[r²SCAN] C3 Ta2 V1(001) slab (space group Immm), 4.7 Å thick: electronic DOS in a window of about ±0.2 eV centered on the Fermi energy = 0.690 states/eV per atom
[r2SCAN+rVV10] ordered PtGe0.5Si0.5(001) slab (space group P21/c), 3.7 Å thick: electronic DOS in a window of about ±0.2 eV centered on the Fermi energy = 0.524 states/eV per atom
[r²SCAN] Co2 Fe1(001) slab (space group Cmcm), 10.2 Å thick: electronic DOS in a window of about ±0.2 eV centered on the Fermi energy = 0.816 states/eV per atom, near-E_F spin polarization = -68.75 %, largest local magnetic moment (spin contribution) = 3.003 μB
[SCC-DFTB (tight binding)] 4H-silver(10-10) slab (space group P63/mmc), 4.9 Å thick (remark: doubtful): electronic DOS in a window of about ±0.2 eV centered on the Fermi energy = 0.282 states/eV per atom
[GGA-PBEsol] Ni1 Pd1 Si1 (space group P-62m): electronic DOS in a window of about ±0.2 eV centered on the Fermi energy = 0.239 states/eV per atom
[LDA] Al4 Pd1 Zn1(100) slab (space group I422), 12.4 Å thick (remark: doubtful): electronic DOS in a window of about ±0.2 eV centered on the Fermi energy = 0.403 states/eV per atom
[GGA-PBE] Co1 Ti1, (110) slab, ~12 Å thick, outermost Ti replaced by Pt: electronic DOS in a window of about ±0.2 eV centered on the Fermi energy = 0.809 states/eV per atom, near-E_F spin polarization = -48.16 %, largest local magnetic moment (spin contribution) = 1.326 μB
[LDA] MnFe2Co (space group P4mm), (110) surface, 3.9 Å film: electronic DOS in a window of about ±0.2 eV centered on the Fermi energy = 1.084 states/eV per atom, near-E_F spin polarization = -57.15 %, largest local magnetic moment (spin contribution) = 3.855 μB
[GGA-PBE] titanium, (11-20) slab, ~7 Å thick, outermost Ti replaced by Ni: electronic DOS in a window of about ±0.2 eV centered on the Fermi energy = 0.988 states/eV per atom
[GGA-PBEsol] Fe3 Ni2, (110) slab, around 8 Å thick, {321} surface in the parent cubic setting, substitutional Mn on the outermost Fe sites: electronic DOS in a window of about ±0.2 eV centered on the Fermi energy = 1.048 states/eV per atom, near-E_F spin polarization = -57.95 %, largest local magnetic moment (spin contribution) = 3.346 μB
[optB88-vdW] Fe1 La1 Si1, (100) slab, roughly 8 angstroms thick, using the ordered phase's crystallographic axes, outermost lanthanum atoms replaced by yttrium: electronic DOS in a window of about ±0.2 eV centered on the Fermi energy = 0.797 states/eV per atom, near-E_F spin polarization = -30.62 %, largest local magnetic moment (spin contribution) = 1.416 μB
[LDA] WC-type niobium nitride(11-20) slab, 11.7 Å thick: electronic DOS in a window of about ±0.2 eV centered on the Fermi energy = 0.418 states/eV per atom
[r²SCAN] Ag1 Ge1 Sc1 (space group P-62m): electronic DOS in a window of about ±0.2 eV centered on the Fermi energy = 0.160 states/eV per atom
[GGA-PBE] Ga1 Mn1, (101) slab, ~9 Å thick ({111} of the parent cubic lattice): electronic DOS in a window of about ±0.2 eV centered on the Fermi energy = 0.682 states/eV per atom, near-E_F spin polarization = -29.63 %, largest local magnetic moment (spin contribution) = 2.994 μB
[GGA-PBEsol] Al1 W2(001) slab (space group Fmmm), 6.5 Å thick: electronic DOS in a window of about ±0.2 eV centered on the Fermi energy = 1.191 states/eV per atom
[LDA] L12 Zr3Al(111) slab, 7.5 Å thick: electronic DOS in a window of about ±0.2 eV centered on the Fermi energy = 1.774 states/eV per atom